DFT results

orthorhombic Ba8Ag2In3 in Cmmm by r2SCAN => Js 0.035 T, DOS spin polarization at EF 18 %
rhombohedral Ag3CuSb3Se8 in R-3m by r2SCAN => Js 0.042 T, DOS spin polarization at EF -25 %
monoclinic RbPu2SbS8 in Cm by r2SCAN+rVV10 => Js 0.31 T
orthorhombic Cu2MnO4 in Fddd by r2SCAN+U => Js 0.74 T, DOS spin polarization at EF 100 %